DFT results

- InGaZnO₄ in the amorphous state, Zn atom (bonded to 4 O; 2.22 Å from the defect) at interstitial H (charge -1; as a hydroxyl; nearest metals Zn at 2.2 Å, Zn at 2.3 Å, Ga at 2.4 Å, In at 2.7 Å and In at 3.0 Å): LAK on r²SCAN geometries (remark: such values missed their lab check; a learned potential made the glass; it may ionize in a larger cell; metals trap two of the electrons, and in HSE06 such forms are almost never as stable as charge +1; includes a lasting rearrangement of the glass) electric quadrupole interaction constant C_Q(⁶⁷Zn) 19.3 MHz